Crystal & Symmetry & Method & Remark & n_i(300 K) [cm^-3] & n_i(600 K) [cm^-3] & n_i(900 K) [cm^-3] \\
\hline
hexagonal SnTi2 & P63/mmc, No. 194 & r²SCAN with spin–orbit coupling & The undoped crystal's own electrons and holes change the coefficient by 10 μV/K or more up to 10²¹ per cm³ at 300 K, up to 10²¹ at 600 K and up to 10²¹ at 900 K, and the second set's often at heavier doping and lower temperature too. Those values hang on the overlap, and on giving electrons and holes the same relaxation time. HSE06 gives these bands no gap & 2.2e+20 & 5.9e+20 & 1.2e+21 \\